formula & case & functional & remark & thermochemical threshold at 0 K [eV] \\
\hline
gas-phase dissociative ionization e⁻ + SiH2(OSiMe3) → SiH(OSiMe3) + H⁺ + 2 e⁻ & - & B2GP-PLYP-D3(BJ)//ωB97X-D3(BJ) & not checked against measurements & 16.01 \\
electron-impact fragmentation of GaF(OH)$_2$ gas into the positive ion GaF(OH)⁺ and the negative ion OH⁻ & - & ωB97M-V//ωB97X-D3(BJ) & not checked against measurements & 11.01 \\
the gas-phase dissociative ionization e⁻ + HfCl2(NEt2) → HfCl2⁺ + NEt2 + 2 e⁻ & - & PBE0-D3(BJ)//ωB97X-D3(BJ) & not checked against measurements & 11.48 \\
gas-phase dissociative ionization e⁻ + SiH3(tBu) → SiH3 + tBu⁺ + 2 e⁻ & - & CCSD(T)//ωB97X-D3(BJ) & not checked against measurements & 10.18 \\
dissociative ionization of gas-phase MoO$_2$F by electron impact to give MoOF⁺ + O + 2e⁻ & - & B2GP-PLYP-D3(BJ)//ωB97X-D3(BJ) & not checked against measurements & 14.89 \\
gas-phase dissociative electron attachment e⁻ + CuCp(NH3) → Cu(NH3)⁻ + Cp & - & r²SCAN-D4//ωB97X-D3(BJ) & not checked against measurements & 2.84 \\
gas-phase reaction e + Ga(PH$_3$) → Ga⁺ + PH$_3$ + 2e & - & B2GP-PLYP-D3(BJ)//ωB97X-D3(BJ) & not checked against measurements & 6.20 \\
capture of a free electron by vapor-phase CH$_2$FCF$_2$ with dissociation to CF$_2$⁻ + CH$_2$F & parent molecule: 1,1,2-trifluoroethyl radical & r²SCAN-D4//ωB97X-D3(BJ) & not checked against measurements & 2.13 \\
the gas-phase dissociative ionization e⁻ + Hacac → CH3C(O)CHC(CH2)OH⁺ (rearranged) + H + 2 e⁻ & parent molecule: acetylacetone (enol) & PBE0-D3(BJ)//ωB97X-D3(BJ) & - & 12.18 \\
gas-phase ion-pair formation e⁻ + In(dmae) → In⁺ + dmae⁻ + e⁻ & dmae: 2-dimethylaminoethoxo & B2GP-PLYP-D3(BJ)//ωB97X-D3(BJ) & not checked against measurements & 7.93 \\
gas-phase ion-pair formation e⁻ + PH(NMe2) → PH⁻ + NMe2⁺ + e⁻ & - & r²SCAN-D4//ωB97X-D3(BJ) & not checked against measurements; a ground state's spin is unsure; the ion is taken intact, though it has a lower isomer & 10.37 \\
gas-phase dissociative ionization e⁻ + AlMe2(dmae) → AlMe(dmae)⁺ + CH3 + 2 e⁻ & dmae: 2-dimethylaminoethoxo & r²SCAN-D4//ωB97X-D3(BJ) & not checked against measurements & 8.41 \\
SiHFCl⁻ formation by electron attachment to gas-phase SiHFCl$_2$ with loss of a neutral chlorine atom & - & CCSD(T)//ωB97X-D3(BJ) & not checked against measurements & 2.82 \\
the gas-phase ion-pair formation e⁻ + SiOCl → SiO⁺ + Cl⁻ + e⁻ & - & CCSD(T)//ωB97X-D3(BJ) & not checked against measurements & 9.79 \\
gas-phase dissociative ionization e⁻ + MeSH → SMe⁺ + H + 2 e⁻ & parent molecule: methanethiol & B2GP-PLYP-D3(BJ)//ωB97X-D3(BJ) & not checked against measurements & 12.68 \\
the gas-phase dissociative ionization e⁻ + PH(iPr) → P(iPr)⁺ (rearranged) + H + 2 e⁻ & - & B2GP-PLYP-D3(BJ)//ωB97X-D3(BJ) & not checked against measurements & 11.12 \\
the gas-phase dissociative electron attachment e⁻ + Si(SH)2 → Si(SH) + SH⁻ & - & ωB97M-V//ωB97X-D3(BJ) & not checked against measurements & 1.34 \\
ionizing electron collision that splits a free GeCl molecule to give Cl + Ge⁺ + 2e & - & CCSD(T)//ωB97X-D3(BJ) & not checked against measurements & 11.77 \\
MoHF⁻ formation by electron attachment to gas-phase MoHF$_2$ with loss of a neutral fluorine atom & - & CCSD(T)//ωB97X-D3(BJ) & not checked against measurements & 4.03 \\
gas-phase ion-pair formation e⁻ + IrMeCl2 → IrCl2⁻ + CH3⁺ + e⁻ & - & ωB97M-V//ωB97X-D3(BJ) & not checked against measurements & 8.94 \\
gas-phase DEA channel SnCl$_4$(py) + e⁻ → SnCl$_4$⁻ + py & py: pyridine & r²SCAN-D4//ωB97X-D3(BJ) & not checked against measurements & -1.88 \\
the gas-phase dissociative electron attachment e⁻ + GeOI → GeO + I⁻ & - & r²SCAN-D4//ωB97X-D3(BJ) & not checked against measurements & -2.35 \\
gas-phase ion-pair formation e⁻ + Ru(allyl)Br(CO) → Ru(allyl)(CO)⁺ + Br⁻ + e⁻ & - & r²SCAN-D4//ωB97X-D3(BJ) & not checked against measurements & 7.35 \\
the gas-phase dissociative electron attachment e⁻ + MoH(CO)4 → Mo(CO)4 + H⁻ & - & PBE0-D3(BJ)//ωB97X-D3(BJ) & not checked against measurements & 1.06 \\